DFT results

HfNb8B12 (space group No. 71) by r2SCAN -> elastic constant (C11) 574 GPa, elastic constant (C12) 164 GPa, elastic constant (C13) 113 GPa, elastic constant (C22) 486 GPa, elastic constant (C23) 157 GPa, elastic constant (C33) 575 GPa